Simulation summary

With r²SCAN, we obtain for a recoiling Ga atom in GaN (space group P63mc) (wurtzite structure, bonded to 4 N, 192-atom cell at 0 K, kicked about 3° off [000-1], 69° from pointing at a bonded neighbour, on a line that passes 0.2 Å from the N atom 3.2 Å ahead, one trajectory after a recoil of 51.4 eV) (remark: not checked against measurements) a stored defect energy after relaxation of 6.51 eV.
Calculations on the F recoil in aluminum fluoride (AlF3) (176-atom α-AlF3 supercell at 0 K, 2-fold Al-coordinated recoil atom, direction ≈ [11-20] + 3°, 39° to the nearest bond, b = 0.2 Å for the F atom 4.8 Å ahead) with r2SCAN molecular dynamics (remark: not checked against measurements) yield a stored energy E_stored of the relaxed displacement damage from a primary knock-on atom of 22.6 eV of 5.53 eV and a stored energy E_stored of the relaxed displacement damage from a primary knock-on atom of 24.8 eV of 5.54 eV.